First-principles data

r2SCAN gives NaAgC₂N₂ (space group R3̄m, no. 166) a conduction-band effective mass of 0.58 m_e.
PBEsol predicts that Mn₃Al₅ (space group P4/mmm, no. 123) has a lowest ω_opt(Γ) (< 0 if imaginary) of 138.3 cm⁻¹.